Calculated properties

crystal & system & theory & remark & result \\
\hline
isolated Ge⁰–Nb⁰ atom pair & lowest-energy electronic state found & scalar-relativistic r2SCAN & - & energy difference ΔE between the second-lowest and lowest electronic configurations found at a separation of 1.1 Å 0.06 eV; energy difference ΔE between the second-lowest and lowest electronic configurations found at a separation of 1.2 Å 0.67 eV; energy difference ΔE between the second-lowest and lowest electronic configurations found at a separation of 1.4 Å 0.98 eV; energy difference ΔE between the second-lowest and lowest electronic configurations found at a separation of 1.5 Å 0.30 eV; energy difference ΔE between the second-lowest and lowest electronic configurations found at a separation of 1.6 Å 0.20 eV; energy difference ΔE between the second-lowest and lowest electronic configurations found at a separation of 1.8 Å 0.36 eV \\
Br–H bond scission in adsorbed HBr on Mo(110) with a Br precoverage of 3.6 × 10^14 cm⁻² & A = 1.12 nm² & rev-vdW-DF2 & this method missed its lab check on clean surfaces' barriers; the saddle is mainly another motion than the bond's breaking & activation energy from the adsorbed reactant 0.02 eV; reverse activation barrier from the separately adsorbed products 2.34 eV \\
fluorine-modified amorphous InGaZnO$_{4}$ (bare starting surface, 0.9 substitutions/nm², each replacing one O with 2 F) & removal of one surface atom as ZnF2(g), cell area 1.16 nm² & RPBE//r2SCAN+rVV10 & not checked against measurements; an upper bound; one patch of a glass that a learned potential made & E$_{removal}$ (easiest site found, any ligands from the surface) 2.94 eV \\
amorphous In-Ga oxide (In:Ga = 1:1) & O atom (bonded to 2 In and 1 Ga at 1.84 to 2.16 Å), defect-free, quenched sample 1 & LAK on r2SCAN geometries & such values missed their lab check; a learned potential made the glass & electric quadrupole coupling constant C_Q of the O-17 nucleus 3.70 MHz \\